{"formula": "AlCu", "sg": "C2/m, monoclinic", "case": "V_Cu center, cell with β = 125°", "xc": "RPBE + transition-state theory with r2SCAN vibrations", "remark": "the same calculation in r2SCAN missed its lab check on diffusion in compounds", "base-10 logarithm of the a-axis defect diffusivity in cm²/s at 300 °C": -10.6}
{"formula": "an isolated pair of neutral K and Ir atoms", "case": "lowest electronic state found, head-on collision, by centre-of-mass energy", "xc": "scalar-relativistic ωB97M-V", "remark": "not checked against measurements", "classical turning point at 300 eV [Å]": 0.846, "classical turning point at 1000 eV [Å]": 0.617, "classical turning point at 3000 eV [Å]": 0.4363}